Nb2Mo3O14 in P2_1/m was studied in r2SCAN+U, where its heat of formation equals -2.30 eV atom⁻¹.
HfOSe in P2_13 was studied in r2SCAN meta-GGA, where its incompressibility equals 141 GPa.
BiGaO3 in Pm was studied in r2SCAN meta-GGA, where its heat of formation equals -1.67 eV atom⁻¹.
Within HSE06 hybrid DFT, Pb4Zr3TiO12 in R3m is found to have an atomic volume of 14.1 Å3/atom.
Within r2SCAN meta-GGA, CuAl2AsSe2 in I-4m2 is found to have an atomic volume of 22.0 Å3/atom.
Pb4Bi3 in R-3 was studied in r2SCAN+rVV10, where its heat of formation equals 0.02 eV atom⁻¹.
Experiment gives Mo (Im-3m) a density of 10220 kg/m³ (>99% pure) and a cohesive energy of 6.82 eV per atom (0 K). Within r2SCAN meta-GGA, Mo in Im-3m is found to have a ρ of 10.18 g/cm^3, a decomposition energy ΔE_d (compound minus competing phases) of -2 meV per atom, a crystal binding energy relative to isolated atoms of 5.62 eV atom⁻¹ and a Fermi-level density of states of 0.55 per eV per atom.
Ca9Pd in R-3 was studied in r2SCAN meta-GGA, where its heat of formation equals -0.16 eV atom⁻¹.
Within HSE06 hybrid DFT, Mg3(BO3)F3 in P6_3/m is found to have a calculated smallest valence-to-conduction band separation at the same k-point of 7.65 eV.
BeSnP2 in I-42d (temperature: 300, grain: 20, mass of: Be, mass: 118.7) was studied in Boltzmann equation in PET-MAD, on a structure that the potential relaxed and DFT didn't, with Be's mass set to 118.7, where its MLIP-BTE ⟨κ_l⟩ at room temperature with one element assigned a different mass equals 45.93 W/m·K, its largest eigenvalue of the κ_l tensor at room temperature (Peierls–Boltzmann equation, machine-learned force field, mass of one species rescaled) equals 46.05 W/m·K, its lattice thermal conductivity along the least conductive direction at room temperature (BTE, machine-learned potential, atomic mass of one element changed) equals 45.88 W/m·K, its MLIP-BTE phonon thermal conductivity anisotropy factor (highest/lowest direction) at room temperature with one element's atomic mass modified equals 1.00, its mean lattice thermal conductivity κ_l at room temperature from Boltzmann transport using an ML potential, with all elements monoisotopic and one assigned a different mass equals 52.58 W/m·K and its mean frequency-normalised phonon broadening at room temperature from Boltzmann transport using an ML force field with one element's atomic mass artificially changed equals 0.28 %.
ScZr3Ru4 in R-3m was studied in r2SCAN meta-GGA, where its ρ equals 8.78 g/cm^3, its decomposition energy ΔE_d (compound minus competing phases) equals -3 meV per atom and its Fermi-level density of states equals 0.26 per eV per atom.
the ZnIn2As2I2(010) surface in Pmn2_1 was studied in r2SCAN+rVV10, where its valence band maximum below the vacuum level equals 6.41 eV.